Compound; System; Method; Remark; Result
Mo(NH₃)F₄* → Mo(NH₂)F₄* + H* on the Mo/N-terminated β-Mo₂N(001) surface; -; harmonic transition-state theory on RPBE//rev-vdW-DF2; -; "log10 of the forward rate constant in s⁻¹ at 200 °C 1.0; log10 of the forward rate constant in s⁻¹ at 300 °C 2.9; log10 of the forward rate constant in s⁻¹ at 400 °C 4.3; log10 of the reverse reaction rate per site in s⁻¹ at unit coverages and 300 °C 0.1"
surface reaction Cu(acac)2(ads) → Cu(acac)(ads) + acac(ads) on Cu(111); acac: acetylacetonate; harmonic transition-state theory on optB88-vdW//rev-vdW-DF2; the same calculation in rev-vdW-DF2 missed its lab check on barriers; "log10 of the forward rate constant in s⁻¹ at 200 °C 11.3; log10 of the forward rate constant in s⁻¹ at 300 °C 11.5; log10 of the forward rate constant in s⁻¹ at 400 °C 11.7; log10 of the reverse reaction rate per site in s⁻¹ at unit coverages and 300 °C 11.5; log10 of the reaction probability per gas-surface collision at 300 °C 0.0"
surface reaction CH₂C_ads → CHC_ads + H_ads on single-crystal Mo(321); -; harmonic transition-state theory on r2SCAN+rVV10//rev-vdW-DF2; the same calculation in rev-vdW-DF2 missed its lab check on barriers; "log10 of the forward rate constant in s⁻¹ at 200 °C 9.2; log10 of the forward rate constant in s⁻¹ at 300 °C 9.9; log10 of the forward rate constant in s⁻¹ at 400 °C 10.4; log10 of the reverse reaction rate per site in s⁻¹ at unit coverages and 300 °C 1.8"
Al(CH₃)₂BrCl* → Al(CH₃)₂Br* + Cl* on the Al-terminated Al₃Ta(110) surface; -; harmonic transition-state theory on rev-vdW-DF2; "this method missed its lab check on barriers; an earlier saddle may be higher"; "log10 of the forward rate constant in s⁻¹ at 200 °C 6.9; log10 of the forward rate constant in s⁻¹ at 300 °C 7.9; log10 of the forward rate constant in s⁻¹ at 400 °C 8.6; log10 of the reverse reaction rate per site in s⁻¹ at unit coverages and 300 °C 6.5"